crystal  symmetry  functional  remark  alloy formation enthalpy from the I4mm parent compounds CaAuZn2Ga and CaAuMg2Ga [meV per atom]
ordered CaAuMg0.5Zn1.5Ga  C2  r²SCAN  doubtful: the cell and its end members may not have kept one structure  -2.322